Formula; Space group; System; Functional; Remark; Result
SrCuSF; P4/nmm, tetragonal; -; PBEsol+D3(BJ); -; "lowest photon energy hν with α ≥ 10 μm⁻¹ 2.846 eV; spectral reflectance at 589 nm 22.52 %; index of refraction at 589 nm 2.802; Im(ñ) at 589 nm 0.102; index of refraction at 193 nm 2.135; Im(ñ) at 193 nm 0.790"
CSi4; Imm2, orthorhombic; +3% equibiaxial strain in (001); DFT-r2SCAN; -; "energy difference ΔE with respect to the unstrained lattice 19.88 meV atom⁻¹; mean in-plane stress (negative in compression) 6.594 GPa"
IrMn3Ag2; Pm, monoclinic; -1% equibiaxial strain in (001); DFT-HSE06; doubtful; "energy difference ΔE with respect to the unstrained lattice 1.394 meV atom⁻¹; mean in-plane stress (negative in compression) -1.339 GPa"
PtPd2Al; Fmmm; -; DFT-r2SCAN; -; longest Pd bond length in the first coordination shell 3.087 Å
Na5Co2S4Br; I4mm, tetragonal; -; DFT (LDA); -; maximum local spin moment 1.577 μ_B
SrCaN4; C2; at 2 GPa; PET-OMAD-S (machine-learned potential); -; V/N 13.3 A^3/atom
Hf2Ir2Co2InSn; P-4m2, tetragonal; -; DFT-r2SCAN; -; net spin moment 0.41 μB/atom
Sn2ZnBi2; I4/mmm, tetragonal; -; DFT-HSE06; -; formation energy per atom 0.31 eV/atom